Simulation summary

Crystal & Case & Theory & Remark & Length of the Si–I bond formed in the reaction, in the product geometry [Å] \\
\hline
mono-H-terminated Si(100)-(2×1) (one H bonded to each dimer atom) & etch step (*Si)2SiI2 + I(g) → (*Si)SiI3 + *Si• (I• breaking the Si-Si back bond; once the site has reacted with 1 HI), in-plane supercell area: 1.18 nm2 & r²SCAN+rVV10 & its electronic state is in doubt & 2.47 \\